First-principles data

| formula | case | functional | remark | principal ¹⁷⁷Hf hyperfine value (smallest in size) [MHz] | principal ¹⁷⁷Hf hyperfine value (middle in size) [MHz] | principal ¹⁷⁷Hf hyperfine value (largest in size) [MHz] |
|---|---|---|---|---|---|---|
| ferroelectric orthorhombic hafnia | N incorporated on the O sublattice (NO), charge +2, spin 1/2, on the O site with 3 Hf at a mean 2.10 Å, about C1 symmetry, nucleus: Hf with 7 O at 2.08 to 2.28 Å, 3.08 Å from the atom with the most spin | HSE06 | the electron may be partly the host's own; the isotropic part lacks core polarization | 19.1 | 19.2 | 26.4 |